Ga2BiP (I-42d), carriers: holes | HSE06 with spin-orbit coupling where it matters, averaged at 300 K, over all directions | average hole effective mass (HSE06): 0.265 mₑ
Ca4HfN4 (P-1) | HSE06 with spin-orbit coupling where it matters, averaged at 300 K, over all directions | average hole effective mass (HSE06): 2.53 mₑ
orthorhombic Ca2Ge | HSE06 with spin-orbit coupling where it matters, averaged at 300 K, over all directions | average hole effective mass (HSE06): 0.384 mₑ
ZnSiAsP (I2_12_12_1) | HSE06 with spin-orbit coupling where it matters, averaged at 300 K, over all directions | average hole effective mass (HSE06): 0.467 mₑ
InGa2N3 (Cmc2_1) | HSE06 with spin-orbit coupling where it matters, averaged at 300 K, over all directions | average hole effective mass (HSE06): 1.40 mₑ
ordered In0.25Ga0.75N (Cm) | HSE06 with spin-orbit coupling where it matters, averaged at 300 K, over all directions | average hole effective mass (HSE06): 1.07 mₑ
Zn2GeS4 (I-42m) | HSE06 with spin-orbit coupling where it matters, averaged at 300 K, over all directions | average hole effective mass (HSE06): 1.12 mₑ
Cu3VSe2S2 (Cmm2) | HSE06 with spin-orbit coupling where it matters, averaged at 300 K, over all directions | average hole effective mass (HSE06): 0.73 mₑ
Ag2In2Se3S (C2) | HSE06 with spin-orbit coupling where it matters, averaged at 300 K, over all directions | average hole effective mass (HSE06): 0.57 mₑ
RbZn4P3 (P4/mmm) | HSE06 with spin-orbit coupling where it matters, averaged at 300 K, over all directions | average hole effective mass (HSE06): 0.73 mₑ
In3VO7 (Cmcm) | HSE06 with spin-orbit coupling where it matters, averaged at 300 K, over all directions | average hole effective mass (HSE06): 1.57 mₑ
Hg5Te4S (P3m1) | HSE06 with spin-orbit coupling where it matters, averaged at 300 K, over all directions | average hole effective mass (HSE06): 0.32 mₑ
LaCuTeS (P2_1/c) | HSE06 with spin-orbit coupling where it matters, averaged at 300 K, over all directions | average hole effective mass (HSE06): 0.43 mₑ
HgAl2Te4 (I-4) | HSE06 with spin-orbit coupling where it matters, averaged at 300 K, over all directions | average hole effective mass (HSE06): 0.58 mₑ
InAl2As3 (Cc) | HSE06 with spin-orbit coupling where it matters, averaged at 300 K, over all directions | average hole effective mass (HSE06): 0.55 mₑ
CdSiAsP (Cc), carriers: holes | HSE06 with spin-orbit coupling where it matters, averaged at 300 K, over all directions | average hole effective mass (HSE06): 0.329 mₑ
Ca3VN3 (Cmcm) | HSE06 with spin-orbit coupling where it matters, averaged at 300 K, over all directions | average hole effective mass (HSE06): 1.46 mₑ
ZnBe2Te3 (Cc) | HSE06 with spin-orbit coupling where it matters, averaged at 300 K, over all directions | average hole effective mass (HSE06): 0.43 mₑ
ZnBe2S3 (Fdd2) | HSE06 with spin-orbit coupling where it matters, averaged at 300 K, over all directions | average hole effective mass (HSE06): 0.82 mₑ
AgAlSeS (Cc) | HSE06 with spin-orbit coupling where it matters, averaged at 300 K, over all directions | average hole effective mass (HSE06): 1.18 mₑ
ordered CdSe0.8S0.2 (P3m1) | HSE06 with spin-orbit coupling where it matters, averaged at 300 K, over all directions | average hole effective mass (HSE06): 0.80 mₑ
AgIn3P2Se2 (P-4m2) | HSE06 with spin-orbit coupling where it matters, averaged at 300 K, over all directions | average hole effective mass (HSE06): 0.71 mₑ
ordered ZnTe0.8S0.2 (P3m1) | HSE06 with spin-orbit coupling where it matters, averaged at 300 K, over all directions | average hole effective mass (HSE06): 0.34 mₑ
Bi2In2Se5 (R3m), carriers: holes | HSE06 with spin-orbit coupling where it matters, averaged at 300 K, over all directions | average hole effective mass (HSE06): 0.26 mₑ